Calculated properties

Calculations on Nb₈Mo (I4/mmm) with r2SCAN yield a niobium 4d density of states at the Fermi energy per eV per niobium atom of 1.11 and a molybdenum 4d density of states at the Fermi energy per eV per molybdenum atom of 0.81.